| compound | space group | system | observed | functional | remark | result |
|---|---|---|---|---|---|---|
| HfZr2N | Immm | (100) surface, 9.9 Å film | - | r2SCAN | - | surface energy γ 2.35 J/m2 |
| Ta3NbRu2 | Amm2 | - | - | r2SCAN | - | bulk modulus B0 244 GPa |
| Bi₂Sb₂S₂Te₃Se | Cm, No. 8 | - | - | PET-OMat-S+D3(BJ) (machine-learned potential) | - | atomic volume 29.4 A^3/atom |
| HfPtNiIn(110) surface | F4̄3m, No. 216 | 11.3 Å thick layer | - | r2SCAN | - | surface energy γ 1.48 J/m2 |
| V₃W₂Al(110) surface | P4/mmm, No. 123 | 8.8 Å thick layer | - | HSE06 | - | E_vac − EF 4.96 eV |
| Ti₃InN | Pm3̄m, No. 221 | point defect Sn_Ti, Sn doping level: 16.7% | - | HSE06 | - | calculated HOMO-LUMO gap 0.000 eV |
| AsS2 | P21 | Ir substituting for As (site 3 of 4), 1 in 8 | - | DD-r²SCANH | - | calculated widest gap in the density of states around EF 1.498 eV; calculated HOMO-LUMO gap 1.498 eV |
| MgH₆Cu₃O₆Cl₂ | P3̄m1, No. 164 | point defect Clᵢ⁰, 36-atom supercell, elemental reference states | - | r²SCAN+D4 | doubtful: it includes the strain energy of another functional's geometry | energy of formation 0.55 eV |
| lead iodide | P3m1, No. 156 | nanosheet, thickness of 2 layers | - | HSE06 | - | ionisation energy 6.81 eV |
| Cd2Mn3O8 | C2/m | (110) surface, 5.0 Å film | - | r2SCAN | not the ground state | maximum local spin moment 2.724 μ_B |
| B20 manganese monosilicide | P2₁3, No. 198 | - | a = 4.557 Å (cubic), density = 5.9 g/cm³ (cubic) | PBEsol | - | a-axis length 4.472 angstrom; volumetric mass density 6.168 g/cm^3; average distance from each atom to its closest neighbor 2.260 angstrom; minimum interatomic distance 2.260 angstrom |
| ZnAlNO | Pca21 | - | - | r²SCAN+D3(BJ)-ATM | - | average electron effective mass 0.31 m_0 |
| AlB₃P₂As₂(112̄0) surface | P3m1, No. 156 | 5.1 Å thick layer | - | HSE06 | - | ionisation energy 5.72 eV |
| silica | P1, No. 1 | - | - | PBEsol | doubtful | reciprocal of the direction-averaged inverse hole effective mass 4.645 m_0 |
| Ti₆Ni₃AgAl₂ | I4mm, No. 107 | - | - | HSE06 | - | D(E) averaged from about 0.4 eV below to about 0.4 eV above EF 0.769 states/eV per atom |
| scheelite zirconium germanate | - | point defect Co_Zr, Co doping level: 10% | - | HSE06 | - | a-axis length 4.843 angstrom; c 10.54 angstrom; ⟨dNN⟩ (dopant site, 8-fold coordination) 2.142 angstrom; relative change in volume per atom -0.899 % |
| YPtP | P-6m2 | (11-20) surface, 8.2 Å film | - | PBEsol | - | surface energy γ 1.61 J/m2 |
| Sc₄Sn₃ | I4̄3d, No. 220 | point defect Scᵢ⁰, 28 atoms per supercell | - | r2SCAN | - | D(E) averaged from about 0.4 eV below to about 0.4 eV above EF 0.705 states/eV per atom |
| Sc₂Co₃Al | P6₃/mmc, No. 194 | - | - | MACE-MPA-0 (machine-learned potential) | without LO-TO splitting | highest phonon wavenumber at q = 0 (without LO–TO splitting) 363 cm-1 |
| Mn₆Ge₂P(101̄0) surface | P6̄2m, No. 189 | 16.4 Å thick layer | - | r2SCAN | - | surface energy γ 1.67 J/m2 |
| MnFe₂Ni₄Ga | Amm2, No. 38 | - | - | HSE06 | - | D(E) averaged from about 0.4 eV below to about 0.4 eV above EF 0.318 states/eV per atom; degree of spin polarisation around EF -27.30 %; maximum local spin moment 3.944 μ_B |
| RbScS₂(112̄0) surface | R3̄m, No. 166 | 9.5 Å thick layer | - | WC | - | surface energy γ 0.63 J/m2 |
| IrNiCu5 | Cm | - | - | MACE-MPA-0 (machine-learned potential) | - | atomic volume 12.2 A^3/atom |
| HfZr3S8 | P2/m | sheet, 2 layers | - | PBEsol | - | reciprocal of the direction-averaged inverse hole effective mass 0.251 m_0 |